Calculations on monoclinic SiH₃F (P2₁/c, #14) with HSE12s yield a calculated smallest direct gap of 7.785 eV.
With r²SCAN, we obtain for rhombohedral Nb₄W₂CoCu (R-3m, #166) a transverse speed of sound in a polycrystal of 2.533 km/s and an elastic Debye temperature of 336.0 K.
Calculations on wolframite-type NiMoO₄ (-3% biaxial strain in the (001) plane, other dimensions held) with SevenNet-l3i5 (machine-learned potential) yield an energy relative to the unstrained cell of 17.36 meV/atom and a mean in-plane stress, positive in tension of -9.118 GPa.
Calculations on tetragonal O (P4₂/mnm, #136) (at 2 GPa) with r2SCAN+D3(BJ) yield a volume of 14 Å³ per atom.
Calculations on cubic InZrCu₄ (F-43m, #216) with AM05 yield a density of states within about 0.2 eV of the Fermi level of 0.651 states/eV per atom.
With SevenNet-l3i5 (machine-learned potential), we obtain for body-centered tetragonal Sn (I4/mmm, #139) a bulk modulus of 45 GPa. In the lab, it shows a bulk modulus of 56.65 GPa (body-centered tetragonal, high-pressure phase, extrapolated to zero pressure, diamond anvil XRD).
With PBEsol, we obtain for trigonal Cd₆S₄SeTe (P3m1, #156) a volume of 27 Å³ per atom.
With SevenNet-0 (machine-learned potential), we obtain for orthorhombic Ba₂Cu₃O₅ (Immm, #71) a volume of 14 Å³ per atom.